Q: What does HSE06 give for monoclinic Al4PAsBiSb [Pm, monoclinic]?
A: The calculated electronic band gap is 0.92 eV.